| compound | space group | case | theory | remark | result |
|---|---|---|---|---|---|
| YH2Cl | P6/mmm, no. 191 | neutral Y(i), 32-atom host supercell | r2SCAN meta-GGA | - | maximum displacement of a host atom from its unrelaxed position 0.535 Å |
| HfTiSe3Te | P21/m, no. 11 | neutral Cu(i), pure-element reservoirs, 24-atom supercell | r2SCAN meta-GGA | doubtful: it includes the strain energy of another functional's geometry | formation energy 0.35 eV |
| ordered ScAs0.5Sb0.5 | P4/mmm, no. 123 | - | r2SCAN meta-GGA | - | density of states N(E) averaged over approximately EF ± 0.4 eV 0.132 states/eV per atom |
| ordered Ge0.9375Si0.0625 | Fmm2, no. 42 | - | HSE06 hybrid DFT | - | theoretical maximum gap around the Fermi energy 0.807 eV; theoretical energy of the lowest unoccupied state relative to the highest occupied state 0.807 eV |
| (100)-oriented CaY2As2 surface | P4/mbm, no. 127 | 7.8 Å slab | HSE06 hybrid DFT | doubtful: this k-mesh is coarse for a metal | ionization potential (IP) 3.46 eV |
| Ti2W10Al3Cu | Fmm2, no. 42 | - | EAM (force field) | - | energy relative to the composition-weighted average of TiW5Al2 and TiW5Cu2 in their P-4m2 forms -2.389 meV per atom |
| Li3AgCd2Ge2Se6Te2 | P1 | - | HSE06 hybrid DFT | - | theoretical band gap 1.51 eV |
| ordered Ge3.5Si3.5C | P1, no. 1 | N(C) (next to 4 Si), 1 out of 4 | BEEF-vdW | doubtful: it includes the strain energy of another functional's geometry | substitution energy E_sub -1.18 eV |